DFT results

Task: estimate the DFT (PBEsol) result for monoclinic Zr₄RuPt₃Ge₄ (No. 6).
Answer: volume 16.7 Å³/atom

Task: estimate the HSE06 hybrid DFT result for rhombohedral Ga₂ScAlO₆ (No. 146).
Answer: energy of mixing from GaAlO3 and GaScO3 in the R3c structure 16.08 meV/atom